Computed values

According to DFT-r2SCAN, monoclinic Sn2ZnSr8 (C2/m, No. 12) has a volume per atom of 40.3 Å³ per atom.